First-principles data

HSE06 with spin–orbit coupling run on tetragonal Ba1 O1 Sb2 Sr3 [I4mm], holes finished: (S²σ/τ)_max at room temperature = 5.1 ×10¹⁰ W/(m K² s), (S²σ/τ)_max at T = 600 K = 10 ×10¹⁰ W/(m K² s), (S²σ/τ)_max at T = 900 K = 16 ×10¹⁰ W/(m K² s)
r2SCAN and r2SCAN+rVV10 run on monoclinic Ba1 Ge2 La2 S8 [Cc] (remark: signs depend on the cell's orientation) finished: linear electro-optic coefficient r23 = 0.40 pm/V, linear electro-optic coefficient r51 = -0.37 pm/V, linear electro-optic coefficient r53 = -0.24 pm/V, linear electro-optic coefficient r42 = 0.15 pm/V
r2SCAN+U run on cubic Cu3 Mn4 O12 Sr1 [Im-3], at 600 K finished: cutoff frequency for 50% of the phonon heat transport = 78 cm⁻¹, cutoff frequency for 90% of the phonon heat transport = 250 cm⁻¹
r²SCAN run on Sr2GaIrO6 [C2/m] (remark: has imaginary modes; without LO-TO splitting) finished: highest-frequency Γ mode without LO–TO splitting = 798 cm⁻¹